Si(100)-2×1 saturated with one OH and one H per dimer (OH groups aligned on one side of the row), gain peak (mostly the Si-H stretch of SiH bonded to three Si) in the infrared difference spectrum (after less before, reacting groups only, field normal to the surface, 20 cm-1 line width) of the step O-H* + MoO2Cl2 → O-MoO2Cl* + HCl, 1.2 nm² cell / r2SCAN+rVV10 (remark: the product may have lower forms) / band position (harmonic approximation): 2173 cm^-1
a-InGaZnO (In:Ga:Zn = 1:4:1), O atom (bonded to 1 In and 2 Ga; 2.94 Å from the defect) at an O vacancy (charge +2; the missing O was bonded to 3 Ga; nearest metals Ga at 1.8 Å, Ga at 2.1 Å, Ga at 2.3 Å, In at 2.8 Å and Ga at 3.3 Å) / HSE06 on r2SCAN geometries (remark: such values missed their lab check; a learned potential made the glass; includes a lasting rearrangement of the glass) / electric quadrupole coupling constant C_Q of the O-17 nucleus: 6.19 MHz
the gas-phase dissociative electron attachment e⁻ + RhCp(CO)(NMe3) → RhCp(NMe3)⁻ + CO / r2SCAN-D4//ωB97X-D3(BJ) (remark: not checked against measurements; the double hybrid and the other functionals disagree; a ground state's spin is unsure) / thermochemical threshold Eth(0 K): 2.46 eV
bond scission of adsorbed SiOH that gives OH* and Si* on ruthenium (10-11) / r2SCAN+rVV10//rev-vdW-DF2 (remark: the same calculation in rev-vdW-DF2 missed its lab check) / activation energy (Ea) relative to the adsorbed reactant state: 1.33 eV
a Si dangling bond (backed by three O) near the interface of SiO2 on Si0.75Ge0.25(001) strained to Si, 3.6 Å into the amorphous SiO2 from interface 2, total charge 0, reaction: Si-H + HF → Si-F + H2 / DFT (r2SCAN) (remark: one path at one site in one model; the products have a lower arrangement; only H's modes are counted; not checked against measurements) / change in forward barrier height due to zero-point energy, for hydrogen: -0.140 eV / forward-barrier shift from zero-point motion with deuterium: -0.099 eV / ΔE_ZPE,rev (H): 0.048 eV / change in reverse barrier height due to zero-point energy, D case: 0.034 eV / ZPE correction to ΔE_rxn with ordinary hydrogen (protium): -0.188 eV / zero-point energy contribution to ΔE of reaction, with deuterium: -0.133 eV
NH2 adsorbed on Si-terminated C54-TiSi2(111) / rev-vdW-DF2 / d_min(N–Si), adsorbate N to surface Si: 1.80 Å / d_min(N–Ti), adsorbate N to surface Ti: 2.29 Å / d_N–H of the adsorbed species: 1.02 Å
Rh2Si (Pnma), Rh interstitial / RPBE (remark: not checked against measurements) / effective energy of formation of the defect at 300 °C, stoichiometric crystal: 3.81 eV
isolated neutral S–Mn diatomic system, lowest electronic state found, the interaction energy over the bare nuclei's repulsion / scalar-relativistic r2SCAN (remark: not checked against measurements) / screening function at an interatomic distance of 0.2 Å: 0.267 / screening function at an interatomic distance of 0.25 Å: 0.212 / screening function at an interatomic distance of 0.3 Å: 0.167 / screening function at an interatomic distance of 0.35 Å: 0.132 / screening function at an interatomic distance of 0.4 Å: 0.106 / screening function at an interatomic distance of 0.45 Å: 0.0861
clean Si(001)-2×1 with one Ga atom at the nearest top-layer site of the same type, not bonded to the site, reaction GeH4(g) → GeH3* + H* (dissociative adsorption) at the two atoms of one dimer (bare Si and bare Si), 2.36 nm² cell / transition-state theory on HSE06-D3(BJ)//r2SCAN+rVV10 (remark: r2SCAN+rVV10 missed its lab check on barriers) / log10 r (r in s⁻¹ per free site), from the gas phase at 1 Torr and 400 °C: 3.4 / log10 r (r in s⁻¹ per free site), from the gas phase at 1 Torr and 600 °C: 3.3 / log10 r (r in s⁻¹ per free site), from the gas phase at 1 Torr and 800 °C: 3.3 / log10 r (r in s⁻¹ per free site), from the gas phase at 1 Torr and 1000 °C: 3.4 / log10 of the rate constant in s⁻¹ from the adsorbed state at 400 °C: 8.5 / log10 of the rate constant in s⁻¹ from the adsorbed state at 600 °C: 9.2
Ga2O3(010) (β phase, bare surface), top Ga atom (originally bonded to 3 O) carrying 1 HCOO (the surface has 1 H on its O atoms), 1.37 nm² cell / r2SCAN+rVV10 (remark: the surface is metastable, as it has a lower form) / atomic charge of Ga from Bader analysis: 1.96 e / total Bader charge of the ligands: -0.67 e / Δz of the Ga atom (positive outward): 0.30 Å / shortest Ga–surface bond length: 1.76 Å / number of bonds still linking the Ga atom to the surface: 3
GaN (10-10) surface, otherwise clean, reaction NH3(g) + H* → NH2* + H2(g) (exchange with a surface group; the molecule's H atom bonds to the surface group's H atom, and the rest of the molecule stays on the surface) at a surface Ga atom, 1.32 nm² cell / r2SCAN+rVV10 (remark: not checked against measurements) / energy barrier measured from the adsorbed state: 1.87 eV / transition-state energy relative to the separated reactants: 0.14 eV / reverse barrier height with respect to the products in their adsorbed state: 0.55 eV
wz-Al0.83Sc0.17N with a cation-site In concentration of 16.7%, stress-free, one quasi-random Al32Sc8In8N48 cell / HSE06 on r2SCAN+rVV10 geometries (remark: this method missed its lab check) / theoretical VBM–CBM gap (counting any defect levels): 3.97 eV
gas-phase reaction Hf(CH3)2Cp2 + Si(OH)2(OSiH3)2 → Hf(OSi(OH)(OSiH3)2)(CH3)2Cp + CpH, second reactant: a molecular model of a geminal silanol; surface modeled: silica / PW6B95-D3(BJ)//ωB97X-D3(BJ) (remark: not checked against measurements; part of the path wasn't followed, so the barrier may be higher) / activation enthalpy at 298 K relative to the separated reactants on the singlet surface: 58.6 kJ mol⁻¹
baddeleyite-type HfO2, substitutional Sn on the Hf site, charge -1, spin 1/2, about C1 symmetry / r2SCAN on HSE06 geometries (remark: this charge is never the stable one) / total spin population on the Hf atoms: 0.10 electrons / total spin population on the O atoms: 0.50 electrons / total spin population on the Sn atoms: 0.40 electrons
a-SiO2 slab with 4.1 surface OH per nm², reaction O-H* + MoCp2H2 → O-MoH(C5H5)2* + H2 (MoCp2H2 = bis(cyclopentadienyl)dihydridomolybdenum), 1.45 nm² cell, gas at 10 Pa / transition-state theory on optB88-vdW//r2SCAN+rVV10 (remark: r2SCAN+rVV10 missed its lab check on sticking probabilities; a higher saddle may lie on the way; one patch of a glass that a learned potential made; the adsorbed and transition states count from slightly different forms of the surface; the reference surface relaxed to a lower form; the slab has a lower form; the surface rearranged as it relaxed) / base-10 logarithm of the per-site net rate in s⁻¹ at 150 °C, assuming no competing reactions: -1.0 / base-10 logarithm of the per-site net rate in s⁻¹ at 250 °C, assuming no competing reactions: 0.9 / base-10 logarithm of the per-site net rate in s⁻¹ at 350 °C, assuming no competing reactions: 0.8 / base-10 logarithm of the per-site net rate in s⁻¹ at 450 °C, assuming no competing reactions: 0.7
NiAl (Pm-3m), unsupported (111) film with a thickness of 0.74 nm, made, 9 atomic layers, both faces Al-terminated, with 7.1 N atoms/nm² adsorbed in an ordered layer on the top face / PBEsol on rescaled r2SCAN geometries (remark: this method missed its lab check on elements' work functions) / work function Φ averaged over both faces: 4.31 eV
aluminum (111) surface, bare before adsorption, with 10.9 × 10¹⁴ S atoms/cm² adsorbed, reaction S(g) → S(surface), 0.83 nm² cell / r2SCAN+rVV10 (remark: this method missed its lab check; a rebuilt layer, which a real surface needn't reach) / integral reaction energy at this coverage, averaged from zero coverage: -5.01 eV
thermal ALD of Mo on Mo(110) from Mo(CH2CHCHCH2)3, then H2O, doses: 10 Pa for 2 s then 100 Pa for 10 s, with 5 s purges / a mean-field microkinetic model on optB88-vdW//rev-vdW-DF2 (worse than guessing on published processes) (remark: this model missed its lab check; the precursor already loosens a ligand as it lands; the model has no sink for the precursor's carbon, so any that stays limits growth; saturation is unsure, as dense layers rebuild the surface; no growth of Mo, with solid MoO2 favoured; that may be false, as this functional puts deposition too far uphill) / net per-cycle Mo growth at 100 °C: 0.00 atoms/nm² / net per-cycle Mo growth at 200 °C: 0.00 atoms/nm²
polar orthorhombic Hf0.5Zr0.5O2 (space group 29) with cation-site Ca at 3.12% and compensating O vacancies on 1.56% of the O sublattice, (111) film at +1% biaxial strain, one quasi-random Zr16Hf15CaO63 cell, uniform polarization reversal with the polar and spacer layers swapping roles / r2SCAN+rVV10 (remark: this method missed its lab check; real films switch at far lower fields) / intrinsic coercive field for forward switching, from the steepest slope of the energy path: 10.0 MV/cm / Ec (intrinsic, max. path slope, backward): 10.1 MV/cm
NO adsorbed on a free monolayer of h-BN, coverage 0.74 per nm², intact / r2SCAN+rVV10 (remark: not checked against measurements) / adsorption energy E_ads (negative = exothermic): -0.15 eV
adsorbed Rh atom on Al/Rh-terminated RhAl(110) (CsCl type), ideal cut / DFT (r2SCAN) (remark: not checked against measurements; uses lower magnetic states in which it wasn't relaxed) / Vineyard frequency prefactor, [001] crossing hop: 7.0 THz / abs(ν‡), imaginary mode at the transition state, across [001]: 1.9 THz
surface reaction Ir(CH3)F5_ads → IrF5_ads + CH3_ads at the Al/Ir-terminated (110) surface of IrAl / harmonic transition-state theory on optB88-vdW//rev-vdW-DF2 (remark: the same calculation in rev-vdW-DF2 missed its lab check on barriers; only an estimate, as no saddle converged) / log₁₀ of the forward rate constant kf (s⁻¹) at 200 °C: 1.4 / log₁₀ of the forward rate constant kf (s⁻¹) at 300 °C: 3.4 / log₁₀ of the forward rate constant kf (s⁻¹) at 400 °C: 4.8 / log10 of the reverse rate coefficient in s⁻¹ per surface site at 300 °C, for unit coverages of the reacting species: -7.6
polar orthorhombic ZrO2 (space group 29) with cation-site Zn at 3.12% and compensating O vacancies on 1.56% of the O sublattice, stress-free, one quasi-random Zr31ZnO63 cell / DFT (r2SCAN) (remark: not checked against measurements) / bulk modulus (Voigt–Reuss–Hill average): 196 GPa / shear modulus (Voigt–Reuss–Hill average): 98 GPa
Ruddlesden-Popper phase Sr2ZrO4, (001) film at +2% biaxial strain, space group P42/ncm, the ideal Ruddlesden-Popper cell's axes a ≤ b / DFT-PBEsol (remark: the same calculation in r2SCAN+rVV10 missed its lab check; r2SCAN+rVV10 missed a lab check of how strain shifts anatase's soft mode) / polar soft-mode frequency ωSM along a: 161 cm^-1 / b-axis soft-mode frequency: 161 cm^-1 / frequency of the soft mode polarized along c: 165 cm^-1 / fraction of the a-axis ionic permittivity due to the soft mode: 0.48 / soft-mode dielectric strength normalised to the sum over all polar phonons (E ∥ b): 0.48 / relative weight of the soft mode in the phonon part of the permittivity (E ∥ c): 0.36
wz-GaN with a cation-site La concentration of 16.7%, (0001) film at -1% biaxial strain, one quasi-random Ga40La8N48 cell / DFT (r2SCAN) (remark: not checked against measurements) / c-axis longitudinal acoustic velocity with piezoelectric stiffening: 6.90 km/s
AlN (amorphous), reaction Al-N + H2 → Al-H + H-N of one molecule with one Al-N bond, at one 2.04 Å bond picked for a low transition state, with the attacked Al bonded to 4 N, and the leaving N to 4 Al at angles of 87°, 114° and 116° to the bond / r2SCAN+rVV10 (remark: barely checked against measurements; a learned potential made the glass; probably about 0.2 eV too low, to judge by coupled cluster on molecules; the search is unsure in glasses with a metal) / transition-state energy relative to the gas-phase molecule and pristine glass: 0.75 eV / activation barrier ΔE‡ referenced to the molecule's most stable precursor state at the bond: 0.32 eV
O-atom loss on electron ionization of gaseous MnOBr2 (products: MnBr2⁺ + O + 2 e⁻) / r2SCAN-D4//ωB97X-D3(BJ) (remark: not checked against measurements) / thermochemical threshold Eth(0 K): 13.37 eV
a-InGaZnO (In:Ga:Zn = 2:1:2), O atom (bonded to 1 In and 3 Zn at 1.95 to 2.22 Å), defect-free, quenched sample 3 / r2SCAN with semicore states (remark: such values missed their lab check; a learned potential made the glass) / electric quadrupole coupling constant C_Q of the O-17 nucleus: -3.57 MHz
first transition state in the aqueous cleavage of the Nb-O bond of NbO(OH)2-ONbO(OH)2 (a cluster model of Nb2O5) by H2O2 (keeping its O-O bond), 3 further explicit waters, etchant at 1 mol/L, a path on which the metal first binds the new group; at this point: Nb-O forms / ωB97M-V/SMD//B3LYP-D4 / WBI of the Nb–O bond to the leaving group: 0.44 / intrinsic atomic orbital (IAO) charge on the Nb center: 1.88 e / charge of the departing O atom in the intrinsic atomic orbital basis: -0.81 e / Wiberg bond index (WBI) for the incipient Nb–O bond: 0.04
reaction Ir(MeCp)(chd)(g) + 3/16 chd(g) → Ir(s) + cyclo[C(CH2)CHCHCHCH](g) + C6H6(g) + 9/8 CH4(g), chd: 1,3-cyclohexadiene / r2SCAN+rVV10//rev-vdW-DF2 (remark: this method missed its lab check, putting depositions too far uphill) / reaction energy (electronic): -0.48 eV / reaction free energy at 200 °C with each gas at 1 bar: -2.07 eV / reaction free energy at 300 °C with each gas at 1 bar: -2.37 eV / reaction free energy at 400 °C with each gas at 1 bar: -2.67 eV
CrB-type HfAl (Cmcm) / r2SCAN+rVV10//rev-vdW-DF2 (remark: not checked against measurements) / harmonic ΔG of formation at 200 °C: -0.434 eV per atom / harmonic ΔG of formation at 300 °C: -0.429 eV per atom / harmonic ΔG of formation at 400 °C: -0.425 eV per atom
polar orthorhombic HfO2 (space group 29) with cation-site Mg at 3.12% and compensating O vacancies on 1.56% of the O sublattice, (111) film at -3% biaxial strain, one quasi-random Hf31MgO63 cell, uniform polarization reversal with oxygen crossing the cation planes, through Pbcm / r2SCAN+rVV10 / mean distance moved by the anions relative to the cations: 0.659 Å / path-averaged effective charge of an anion: -2.01 e